DFT results

Compound; Space group; System; Theory; Remark; Result
α-Al2O3; R-3c; point defect Re_Al, net spin 2 μB at charge +2 and 3 μB at charge +1; DD-r2SCAN; such values missed their lab check; "lattice relaxation energy in charge state +2, starting from the relaxed structure of charge state +1 1.16 eV; S_HR in charge state +2, from the geometry of charge state +1 14; effective vibrational quantum ħΩ at charge +2 along the generalized coordinate Q between charge states +2 and +1 77 meV; lattice relaxation energy in charge state +1, starting from the relaxed structure of charge state +2 1.28 eV; S_HR in charge state +1, from the geometry of charge state +2 15; effective vibrational quantum ħΩ at charge +1 along the generalized coordinate Q between charge states +2 and +1 79 meV"
4H-SiC; P63mc; As on Si's site next to a vacancy of Si, on the quasi-cubic site of Si and the quasi-cubic site of Si, net spin 2 μB at charge -1 and 1 μB at charge -2; DD-r2SCAN; "the spin is unsure; such values missed their lab check"; "lattice relaxation energy in charge state -1, starting from the relaxed structure of charge state -2 0.37 eV; S_HR in charge state -1, from the geometry of charge state -2 5.0; effective vibrational quantum ħΩ at charge -1 along the generalized coordinate Q between charge states -1 and -2 65 meV; lattice relaxation energy in charge state -2, starting from the relaxed structure of charge state -1 0.38 eV; S_HR in charge state -2, from the geometry of charge state -1 5.0; effective vibrational quantum ħΩ at charge -2 along the generalized coordinate Q between charge states -1 and -2 68 meV"